At the PBEsol ΔSCF on r2SCAN+rVV10 geometries level, an N atom (in C4H13N2OSn; bonded to 2 C and Sn, and to Hf of the surface) of the adsorbed product of the step O-Sn(NMe2)3* + H2O → O-Sn(NMe2)2(OH)* + HNMe2 (earlier: Sn(NMe2)4 binds at O-H and loses NMe2 as HNMe2) on HfO2(-111) (monoclinic, hydroxylated, 2.3 terminal OH nm⁻² + 2.3 bridging OH nm⁻²) (coverage 0.76 per nm²) (remark: not checked against measurements; the product may have lower forms) shows a shift in N 1s binding energy from that of N bonded to 2 C and Sn in tetrakis(dimethylamido)tin(IV) vapour of 0.06 eV.